First-principles data

Q: What does r²SCAN on r²SCAN+rVV10 geometries give for an I atom (bonded to 2 Ru and Al of the surface) of reacted TiI4 (split into I3Ti (on Al and Ru) and I (on Al and Ru)) on RuAl(110) (clean surface) (surface coverage 1.00 nm⁻²) (remark: other products may be lower)?
A: The ground-state q$_{Bader}$(I) is -0.44 e, the Bader charge on I in the core-hole state, including the charge of the hole is -0.06 e and the Bader electrons gained by the adsorbate upon core-hole creation (overestimates the charge transfer) is 0.73.

Q: What does r²SCAN on r²SCAN+rVV10 geometries give for an I atom (bonded to Hf; one of 4 alike) of intact adsorbed HfI4 on amorphous Si$_{3}$N$_{4}$ (NH$_{2}$: 4.3 nm⁻², NH: 4.3 nm⁻²) (surface coverage 0.86 nm⁻²) (remark: one small patch, and a learned potential made the glass; the surface is metastable, as it has a lower form; at best metastable, as a reacted form is lower)?
A: The ground-state q$_{Bader}$(I) is -0.57 e, the Bader charge on I in the core-hole state, including the charge of the hole is 0.06 e, the Bader electrons gained by the adsorbate upon core-hole creation (overestimates the charge transfer) is 0.16 and the spread of initial-state I 3d5/2 binding-energy shifts over like sites (maximum minus minimum) is 0.08 eV.

Task: estimate the DFT (r2SCAN) result for I at an interstitial site (I$_{\mathrm{i}}$) in CuAl$_{2}$ (I4/mcm, No. 140) (most favorable site, I coordination: 8 Al + 4 Cu, host Al off-lattice).
Answer: Bader charge on I -1.18 e and I Bader volume 28.1 Å3

Task: estimate the r²SCAN on r²SCAN+rVV10 geometries result for an I atom (bonded to Si, and to Si of the surface) of intact adsorbed SiH2I2 on bare NiSi(010), in the setting Pnma, whose b is the shortest axis (coverage 0.89 per nm²) (remark: the thin slab distorts; the surface is metastable, as it has a lower form; partly dissociated, with a bond stretched by over 18%; at best metastable, as a reacted form is lower).
Answer: ground-state q$_{Bader}$(I) -0.44 e, Bader charge on I in the core-hole state, including the charge of the hole 0.01 e and Bader electrons gained by the adsorbate upon core-hole creation (overestimates the charge transfer) 0.64

Q: What does r²SCAN on r²SCAN+rVV10 geometries give for an I atom (bonded to Hf of the surface) of reacted HfI4 (split into HfI3 (on F) and I (on Hf)) on fluorinated monoclinic HfO2(-111), with 18.3 F per nm² (coverage 0.76 per nm²) (remark: the surface is metastable, as it has a lower form; other products may be lower)?
A: The ground-state q$_{Bader}$(I) is -0.45 e, the Bader charge on I in the core-hole state, including the charge of the hole is 0.16 e and the Bader electrons gained by the adsorbate upon core-hole creation (overestimates the charge transfer) is 0.32.

Task: estimate the r²SCAN on r²SCAN+rVV10 geometries result for an I atom (in I3Ti; bonded to Ti) of reacted TiI4 (split into I3Ti (on Si) and I (on Si)) on adsorbate-free Si(100) with buckled Si-Si dimers in a p(2×2) arrangement (surface coverage 0.85 nm⁻²) (remark: other products may be lower; less sure, as electrons probably drifted into a level that the hole pulls down).
Answer: Bader charge on I in the core-hole state, including the charge of the hole 0.13 e and Bader electrons gained by the adsorbate upon core-hole creation (overestimates the charge transfer) 0.41

Task: estimate the r²SCAN on r²SCAN+rVV10 geometries result for an I atom (bonded to Ni and Al of the surface) of reacted SiI4 (split into Si (on Al and Ni) and 4 × I (on Al and Ni)) on bare NiAl(110) (coverage 1.08 per nm²) (remark: other products may be lower).
Answer: ground-state q$_{Bader}$(I) -0.49 e, Bader charge on I in the core-hole state, including the charge of the hole -0.04 e and Bader electrons gained by the adsorbate upon core-hole creation (overestimates the charge transfer) 0.70

Task: estimate the DFT (r2SCAN) result for vacancy-trapped iodine in Cu (Fm$\bar{3}$m, No. 225) (nearest neighbors of I: 12 Cu).
Answer: Bader charge on I -0.19 e and I Bader volume 19.6 Å3